Computed values

Crystal & Symmetry & Case & Method & Remark & Computed part of the gap that surface states fill [eV] & Computed reach of filled surface states into the gap [eV] & Computed reach of empty surface states into the gap [eV] \\
\hline
ZnIn2SnO6 & R3 & face: (1 0 0) & a search for surface states (r2SCAN) & - & 0.59 & 0.45 & 0.14 \\
TlTeS & P21/c, no. 14 & - & a search for surface states (r2SCAN+rVV10) & may differ on a face or cut of like energy; a narrow gap among heavy atoms, without spin-orbit coupling & 0.00 & 0.00 & 0.00 \\